First-principles data

With r2SCAN, we obtain for AlZn₂Ta (P4/mmm) a formation energy of -0.21 eV per atom. Calculations on strontium hexafluorotitanate (Fm3̄m) with r2SCAN yield a volume of 19.7 Å³ per atom. With r2SCAN, we obtain for Ti4GaSnC2 (P-6m2) an electrons per atom (filled shells, Sn 5s) of 1.4, a band centre from the Fermi level (filled shells, Sn 5s) of -7.88 eV, an electrons per atom (filled shells, Sn 5p) of 2.9, an electrons per atom (filled shells, C 2p) of 3.4 and a band centre from the Fermi level (filled shells, C 2p) of -3.63 eV. With r2SCAN, we obtain for GaCr₃C₂ (P6₃/mmc) an interband ε2 (3 eV) of 14 and an interband ε2 (5 eV) of 12. With r²SCAN+U, we obtain for Ca3FeRhO6 (R-3c) a largest spin moment within a sphere of 3.94 μB. Calculations on C14H14BrNO4 (P21) with r²SCAN+rVV10 shifted to the HSE06 gap yield a refractive index at long wavelengths of 1.70, an electronic permittivity of 2.88, a refractive index at 589 nm of 1.73, a birefringence at long wavelengths of 0.047, a birefringence at 589 nm of 0.050 and a Abbe number of 30. Calculations on Al₂CaSr₅O₈F₂ (Fmm2) with r2SCAN yield a field gradient Vzz (Ca) of 1.47 ×10²¹ V/m², a field gradient's asymmetry (Ca) of 0.50, a quadrupole coupling size (Ca) of 1.45 MHz, a highest NQR line (Ca) of 0.303 MHz, a field gradient Vzz (Al) of -1.62 ×10²¹ V/m² and a field gradient's asymmetry (Al) of 0.17. With r2SCAN, we obtain for Gd3Lu5O12 (P1) a mean Bader charge (Gd) of 2.11 e, a mean Bader charge (Lu) of 2.19 e and a mean Bader charge (O) of -1.44 e. Calculations on BaAg2CrS4 (I222) with r2SCAN yield an other spins edge below the valence band top of 0.01 eV and an other spins edge above the conduction band bottom of 0.72 eV. With r2SCAN, we obtain for CuPdOSe (P4/nmm) an interband ε2 (0.5 eV) of 11, an interband ε2 (0.75 eV) of 12, an interband ε2 (1 eV) of 17, an interband ε2 (1.25 eV) of 17, an interband ε2 (1.5 eV) of 18 and an interband ε2 (2 eV) of 14. With r2SCAN, we obtain for CrMo₃W₆ (P2₁/m) a formation energy of 0.05 eV per atom. Calculations on MoWNb (P3m1) with r2SCAN yield a nearest neighbours (W–Mo) of 2.76 Å and a nearest neighbours (Nb–Mo) of 2.77 Å. Calculations on CuPd₂Ca₂ (Fdd2) with r2SCAN yield a formation energy of -0.56 eV per atom. Calculations on Zn₃Au₂ (P3̄m1) with r2SCAN yield a states at the Fermi level per eV per atom of its element (Au 5d) of 0.049 and a states at the Fermi level per eV per atom of its element (Zn 3d) of 0.006. With r2SCAN, we obtain for YZn3Si (I4mm) a mean Bader basin volume (Y) of 16.0 Å³, a mean Bader basin volume (Zn) of 16.3 Å³ and a mean Bader basin volume (Si) of 21.0 Å³. Calculations on RuCuF₆ (P1̄) with r2SCAN yield a gap slope with pressure of -27.3 meV/GPa, a theoretical gap slope with log volume of 0.78 eV, a theoretical least direct gap slope with log volume of 0.47 eV, a log moment slope with log volume of 0.02 and a hydrostatic bulk modulus of 28.7 GPa. With r²SCAN+U, we obtain for Cr₅O₉ (P1̄) a resistivity times mean free path along worst axis of 110 ×10⁻¹⁶ Ω m² and a spin polarisation of current of 100 %. Calculations on InAuK₂I₆ (R3) with r²SCAN+rVV10 yield an energy above hull of 72 meV/atom, a cohesive energy of 2.58 eV/atom, a density of 4.89 g/cm³ and a formation energy with spin-orbit coupling of -0.863 eV/atom. With r²SCAN + spin-orbit coupling, we obtain for lead vanadate fluorapatite (V₃Pb₅O₁₂F) a valence spin splitting of 0.00 meV, a valence spin splitting coefficient α of 0.00 eV Å, a conduction spin splitting of 0.00 meV and a conduction spin splitting coefficient α of 0.00 eV Å. With r2SCAN, we obtain for Pt₂BaP₂ (I4/mmm) a unscreened plasma energy of free electrons of 4.92 eV, a least unscreened plasma energy over polarisations of 3.89 eV, a lowest plasmon of 12.76 eV, a plasmonic quality −ε1/ε2 at 633 nm of 0.19, a sunlight absorbed by an opaque piece of 47 % and a daylight through a 10 nm film of 38 %. Calculations on RhMgAgCl₆ (P3̄1c) with HSE06 yield a theoretical band gap of 3.00 eV. With HSE06, we obtain for MoNaK₂F₆ (Fm3̄m) a theoretical band gap of 4.30 eV. Calculations on HoMn6Sn6 (P6/mmm) with r2SCAN yield an electrons per atom (filled shells, Ho 5d) of 2.4, a band centre from the Fermi level (filled shells, Ho 5d) of -2.59 eV, an electrons per atom (filled shells, Mn 3d) of 5.7, a band centre from the Fermi level (filled shells, Mn 3d) of -2.78 eV, an electrons per atom (filled shells, Sn 5s) of 1.5 and a band centre from the Fermi level (filled shells, Sn 5s) of -7.70 eV. Calculations on C₁₁H₁₄N₄O₉Zn (P1̄) with r²SCAN+rVV10 yield an electrons per atom (filled shells, N 2p) of 3.8, a band centre from the valence band top (filled shells, N 2p) of -5.23 eV, an electrons per atom (filled shells, H 1s) of 0.5 and a band centre from the valence band top (filled shells, H 1s) of -7.31 eV.